formula	space group	case	theory	remark	result
cubic RuIr3(111) slab	Pm-3m	11.0 Å film	r²SCAN+SOC	-	surface energy γ 2.60 J/m2
hexagonal FePt3	P63/mmc	neutral vacant Fe site (Va(Fe)), 24-atom cell	PBEsol+DMFT	-	largest long-lived d-shell local moment in the paramagnetic state 2.920 μB; largest instantaneous d-shell magnetic moment 3.061 μB
tetragonal SrAu2Sn2	P4/nmm	-	DFT-PBEsol	-	mean atomic volume 24.6 Å³ per atom
Gd2Si2O7	P21/c	neutral O vacancy (site 3 of 4), 44-atom cell	DFT-PBEsol	-	net magnetic moment of the simulation cell (spin only) 56 μB; largest local magnetic moment (spin contribution) 6.861 μB
MgGa2	-	(0001) film, about 10 Å thick, with In for the outermost Ga	rVV10	doubtful	D(E) averaged from about 0.2 eV below to about 0.2 eV above E_F 0.488 states/eV per atom
BaY2O4	Cmcm	neutral O vacancy (next to 3 Y), 28-atom cell, from the pure elements	DFT (LDA)	doubtful: it includes the strain energy of another functional's geometry	formation energy E_f 7.39 eV
Ba2PI	R-3m	(11-20) surface, 11.7 Å film	DFT-PBEsol	-	electron affinity 2.18 eV
orthorhombic PtCuAl6	Pmmm	Al-site Zn (Zn(Al)) (site 1 of 3), 1 in 24	r²SCAN+D3(BJ)+SOC	-	D(E) averaged from about 0.4 eV below to about 0.4 eV above E_F 0.348 states/eV per atom
tetragonal CaZrIr2Al	I-4m2	-	r²SCAN+SOC	-	calculated band gap E_g 0.00 eV
tetragonal LiAg2NbSe4	P-42m	neutral vacant Nb site (Va(Nb)), 32-atom cell	DFT-HSE06	-	calculated largest E_g near the Fermi energy 0.915 eV; calculated energy of the lowest unoccupied state relative to the highest occupied state 0.420 eV; net magnetic moment of the simulation cell (spin only) 1 μB; largest local magnetic moment (spin contribution) 0.122 μB
SrMg4Zn	Pmma	neutral Zn-on-Mg antisite (next to 2 Zn), 24-atom cell	DFT-r2SCAN	-	mean radial shift ⟨Δr⟩ of the defect's first neighbours (negative if inward) -0.141 Å; largest atomic shift in the host crystal 0.142 Å
rhombohedral Ba2AuN(11-20) slab	R3m	6.0 Å film	r²SCAN+D4	-	calculated band gap E_g 0.78 eV
Ba2AgCu	P-1	neutral Ag vacancy, 32-atom cell	WC	-	D(E) averaged from about 0.4 eV below to about 0.4 eV above E_F 0.688 states/eV per atom
orthorhombic V5B2Ge	Fmmm	Ge-site Zn (Zn(Ge)), 1 in 4	SevenNet-l3i5 (machine-learned potential)	-	substitution energy E_sub 1.41 eV
Sr8Ca	I4/mmm	(001) surface, 5.9 Å film	DFT-r2SCAN	-	workfunction 2.42 eV
monoclinic K2CdSbH(010) slab	P21/m	4.8 Å film	BLYP+D3	-	electron affinity 0.58 eV
tetragonal HfRu2Si2(100) slab	I4/mmm	8.1 Å film	WC	-	D(E) averaged from about 0.2 eV below to about 0.2 eV above E_F 0.591 states/eV per atom
orthorhombic Ca6CuPd2Au3	Cmmm	-	SevenNet-0 (machine-learned potential)	-	K_0 49 GPa
rhombohedral CoNi2Al2	R-3m	-	DFT-PBEsol	-	magnetization M 0.07 μB/atom
tetragonal CuTiGe	I4/mmm	-	DFT-r2SCAN	-	enthalpy of formation -0.49 eV/atom
tetragonal Co3Pd	P4/mmm	Pd-site Ir (Ir(Pd)), 1 in 8	PET-OMat-S (machine-learned potential)	-	substitution energy E_sub 0.17 eV
hexagonal Zr3PtNi2Zn3	P-62m	-	SevenNet-0 (machine-learned potential)	-	K_0 140 GPa
tetragonal LaNb2Al4	I4/mmm	neutral vacant La site (Va(La)), 28-atom cell	DFT-r2SCAN	-	mean radial shift ⟨Δr⟩ of the defect's first neighbours (negative if inward) -0.128 Å; largest atomic shift in the host crystal 0.376 Å
Ag3Al	C2/c	neutral Al-on-Ag antisite (next to 9 Ag and 3 Al), 32-atom cell, Ag-rich	DFT-HSE06	doubtful: it includes the strain energy of another functional's geometry	formation energy E_f 0.10 eV